Calculated properties

bare beta-Si3N4 (0001), band of the antisymmetric C-H stretch of CH3 bonded to N (the higher in wavenumber of 2 such; 4 modes per cell) at the reacting site after the step Hf(NEtMe)4 → Hf(NEtMe)3* + NEtMe*, 1.5 nm² surface cell by r2SCAN+rVV10 (remark: not checked against measurements; the product may have lower forms) -> infrared intensity (per cell, field normal to the surface) 6.5 km/mol